First-principles data

r2SCAN+DMFT at 600 K run on cubic LiRuO2 (space group Fd-3m), double counting: following, bands: r2scan, kelvin: 600 finished: change in resistivity ρ on lowering the assumed scattering rate from Γ to Γ/10 = 43 %, κe(600 K) from paramagnetic DMFT = 3.8 W/mK
r2SCAN+DMFT at 600 K with a fixed double counting run on orthorhombic Mn3Bi (space group Cmcm), double counting: fixed, bands: r2scan, kelvin: 600 finished: change in resistivity ρ on lowering the assumed scattering rate from Γ to Γ/10 = 0.00 %, DMFT power factor in the paramagnetic state at 600 K = 0.0 μW/(cm K²), κe(600 K) from paramagnetic DMFT = 7.3 W/mK
r2SCAN+DMFT at 600 K with a fixed double counting run on Mg2MnCu3Bi3 (space group Imm2), double counting: fixed, bands: r2scan, kelvin: 600 finished: change in resistivity ρ on lowering the assumed scattering rate from Γ to Γ/10 = 19 %, DMFT power factor in the paramagnetic state at 600 K = 8.9 μW/(cm K²), κe(600 K) from paramagnetic DMFT = 8.1 W/mK
r2SCAN+DMFT at 600 K with a fixed double counting run on tetragonal NaCa3Mn4Sn4 (space group P4mm), double counting: fixed, bands: r2scan, kelvin: 600 finished: change in resistivity ρ on lowering the assumed scattering rate from Γ to Γ/10 = 6 %, DMFT power factor in the paramagnetic state at 600 K = 1.5 μW/(cm K²), κe(600 K) from paramagnetic DMFT = 2.7 W/mK
r2SCAN+DMFT at 600 K with a fixed double counting run on monoclinic Li3Mn3Sn2 (space group C2/m), double counting: fixed, bands: r2scan, kelvin: 600 finished: change in resistivity ρ on lowering the assumed scattering rate from Γ to Γ/10 = 1 %, DMFT power factor in the paramagnetic state at 600 K = 0.0 μW/(cm K²), κe(600 K) from paramagnetic DMFT = 5.1 W/mK
r2SCAN+DMFT at 600 K with no U on the anions and a fixed double counting run on orthorhombic Mg2MnPd3Te3 (space group Imm2), double counting: fixed, bands: r2scan, kelvin: 600 finished: change in resistivity ρ on lowering the assumed scattering rate from Γ to Γ/10 = 65 %
r2SCAN+DMFT at 600 K with J = 0.65 eV and a fixed double counting run on cubic FeZn3 (space group Pm-3m), j: 0.65, double counting: fixed, bands: r2scan, kelvin: 600 finished: change in resistivity ρ on lowering the assumed scattering rate from Γ to Γ/10 = 50 %
r2SCAN+DMFT at 600 K with a fixed double counting run on hexagonal BaMn3 (space group P63/mmc), double counting: fixed, bands: r2scan, kelvin: 600 finished: change in resistivity ρ on lowering the assumed scattering rate from Γ to Γ/10 = 2 %, DMFT power factor in the paramagnetic state at 600 K = 0.1 μW/(cm K²), κe(600 K) from paramagnetic DMFT = 6.2 W/mK
r2SCAN+DMFT at 600 K with a fixed double counting run on trigonal Mn4FeGe3 (space group P-31m) finished: change in resistivity ρ on lowering the assumed scattering rate from Γ to Γ/10 = 2 %, DMFT power factor in the paramagnetic state at 600 K = 0.0 μW/(cm K²), κe(600 K) from paramagnetic DMFT = 7.1 W/mK
r2SCAN+DMFT at 600 K run on K2NiF4-type Ba2RuO4 (space group I4/mmm), double counting: following, bands: r2scan, kelvin: 600 finished: change in resistivity ρ on lowering the assumed scattering rate from Γ to Γ/10 = 31 %, κe(600 K) from paramagnetic DMFT = 3.7 W/mK
r2SCAN+DMFT at 600 K with a fixed double counting run on Co5Pt2 (space group C2/m) finished: change in resistivity ρ on lowering the assumed scattering rate from Γ to Γ/10 = 36 %, κe(600 K) from paramagnetic DMFT = 46.0 W/mK
r2SCAN+DMFT at 600 K with a fixed double counting run on MnSn2 (space group I4/mcm), double counting: fixed, bands: r2scan, kelvin: 600 finished: change in resistivity ρ on lowering the assumed scattering rate from Γ to Γ/10 = 3 %, DMFT power factor in the paramagnetic state at 600 K = 0.3 μW/(cm K²), κe(600 K) from paramagnetic DMFT = 13.0 W/mK
PBEsol+DMFT at 600 K run on rhombohedral CaMgMnTi3O8 (space group R3m), double counting: following, bands: pbesol, kelvin: 600 finished: change in resistivity ρ on lowering the assumed scattering rate from Γ to Γ/10 = 50 %
r2SCAN+DMFT at 600 K with a fixed double counting run on tetragonal Sr7LaV4O16 (space group P4mm), double counting: fixed, bands: r2scan, kelvin: 600 finished: change in resistivity ρ on lowering the assumed scattering rate from Γ to Γ/10 = 46 %
r2SCAN+DMFT at 600 K with a fixed double counting run on tetragonal Fe2AlGe2 (space group P-4c2), double counting: fixed, bands: r2scan, kelvin: 600 finished: change in resistivity ρ on lowering the assumed scattering rate from Γ to Γ/10 = 33 %, κe(600 K) from paramagnetic DMFT = 5.6 W/mK
r2SCAN+DMFT at 600 K with J = 0.8 eV and a fixed double counting run on orthorhombic VPd2 (space group Immm), j: 0.8, double counting: fixed, bands: r2scan, kelvin: 600 finished: change in resistivity ρ on lowering the assumed scattering rate from Γ to Γ/10 = 53 %